First-principles data

[DFT-r2SCAN] NiCoRh4O8 (F-43m): crystallographic density Dx = 7.12 g/cm^3, E_compound − E_competing phases = 29 meV atom⁻¹, cohesion energy = 4.82 eV/atom
[r2SCAN+rVV10] orthorhombic NbCl3 (niobium chloride) (Amm2): ΔEf = -1.53 eV/atom [lab value: NbCl3 (phase not stated): formation enthalpy -139 kcal/mol, or -1.51 eV/atom (298 K)]
[DFT-r2SCAN] rhombohedral CaSn2P2 (calcium tin phosphide) (R-3m): magnetic moment per atom = 0.00 μB per atom
[G₀W₀@r2SCAN] trigonal B4AsP3 (P3m1), start: r²SCAN: lowest direct Eg^QP (G0W0 from r2SCAN) = 3.58 eV, ΔEg (direct minus fundamental, G0W0 from r²SCAN) = 1.76 eV
[DFT-r2SCAN] orthorhombic K-Mg-Sn compound K2MgSn (Cmcm): volume = 37.4 Å³/atom
[derived from r2SCAN, and from the RPA on the lowest face (on RPBE's orbitals, with r2SCAN's relaxation)] orthorhombic Mg2OS (Pmmn): Griffith fracture toughness KIc from the RPA surface energy = 0.48 MPa √m
[DFT-r2SCAN] trigonal Zr6O (zirconium oxide) (P-31m): computed electronic band gap = 0.00 eV
[DFT-r2SCAN] rhombohedral WSn6Ag6Sb3Te16 (R-3m) (remark: the magnetic order is undecided): site magnetic moment (max.) = 1.63 μ_B, saturation magnetisation μ_0M_s = 0.03 T, magnitude of the spin polarization at the Fermi level = 8 %, E(lowest non-FM order) − E(FM) = -14 meV per magnetic atom
[DFT-r2SCAN] LiNi5Sn3 (P63/mcm): volume = 14.0 Å³/atom
[DFT-PBEsol] MgB2C2 (P-31m): ΔEf = -0.08 eV/atom
[DFT-r2SCAN] cubic MgCr3N4 (magnesium chromium nitride) (Pm-3m): magnetic moment per atom = 0.00 μB per atom
[DFT-HSE06] tetragonal Al2BeSiN4 (I-4): computed electronic band gap = 4.69 eV
[DFT-r2SCAN] orthorhombic LaAgO3 (lanthanum silver oxide) (Pnma): volume = 14.2 Å³/atom
[r2SCAN+rVV10] rhombohedral Pt2Sr3Sb2IF (R3m): ΔEf = -1.64 eV/atom
[r2SCAN+rVV10] trigonal Na2Zn11S12 (sodium zinc sulfide) (P-3m1): crystallographic density Dx = 3.95 g/cm^3, E_compound − E_competing phases = 38 meV atom⁻¹, cohesion energy = 3.29 eV/atom
[r2SCAN+rVV10] monoclinic RuPtP8F24(0 1 0) (C2) (remark: perhaps lowered by a distortion): specific surface energy = 0.09 J/m2
[DFT-HSE06] tetragonal SrO2 (strontium oxide) (I4/mcm): computed electronic band gap = 4.57 eV
[DFT-r2SCAN] monoclinic Pt2K5H2S4O12Cl4F (Cm): crystallographic density Dx = 3.21 g/cm^3, cohesion energy = 3.88 eV/atom
[r2SCAN+rVV10] monoclinic GdInBr6 (gadolinium indium bromide) (C2): B0 = 13 GPa
[DFT-r2SCAN] hexagonal Fe3GaGe2 (iron gallium germanide) (P6/mmm), (11-21) slab: specific surface energy = 1.65 J/m2
[DFT-r2SCAN] SrLaN3 (Cmcm), (100) surface: specific surface energy = 0.39 J/m2
[DFT-r2SCAN] tetragonal W2O7 (tungsten oxide) (I-4): crystallographic density Dx = 5.89 g/cm^3, E_compound − E_competing phases = 19 meV atom⁻¹, cohesion energy = 6.02 eV/atom
[r2SCANh] monoclinic LiNb6O12 (lithium niobium oxide) (P21/c) (remark: the magnetic order is undecided): magnetic moment per atom = 0.00 μB per atom
[DFT-HSE06] rhombohedral FeAl2VO6 (iron aluminum vanadium oxide) (R3) (remark: the magnetic order is undecided): magnetic moment per atom = 0.00 μB per atom